First-principles data

rev-vdW-DF2 run on Li2Pd in R-3m finished: calculated E_gap = 0.00 eV
r²SCAN run on PaFeSb in F-43m finished: maximum local magnetic moment = 0.77 μ_B, magnetic polarization J = 0.00 T
r²SCAN run on YMgB4 in Cmmm, (221) surface finished: surface energy σ = 1.82 J m-2
r²SCAN run on VW4(0001) surface in R-3m finished: surface energy σ = 3.89 J m-2
r²SCAN run on half-Heusler VCoSn in F-43m finished: K0 = 163 GPa
r²SCAN run on Hf2B2N in P63/mmc finished: ρ = 12.30 g/cm^3, decomposition energy (negative if stable) = 59 meV/atom, cohesive energy = 7.33 eV atom⁻¹, D(EF) = 0.32 per eV per atom
r²SCAN run on Ge3N4 in P-43m finished: modulus of rigidity (G) = 110 GPa, E-modulus = 273 GPa; vs experimental value: Ge3N4 (γ, spinel, Fd-3m): shear modulus 141 GPa (nanoindentation)
HSE06 with spin-orbit coupling run on Bi2PTe3Br3 in P31m finished: linear spin-splitting coefficient at the conduction band minimum (HSE06) = 1.90 eV Å, overall proportion of CBM spin polarization along one axis from HSE06 = 50 %, direct–fundamental bandgap difference ΔEg in HSE06 with SOC = 0.01 eV, overall proportion of VBM spin polarization along one axis from HSE06 = 50 %, valence-band-edge valley splitting calculated with HSE06 = 0.000 meV, HSE06 Rashba fraction of the CBM spin texture = 100 %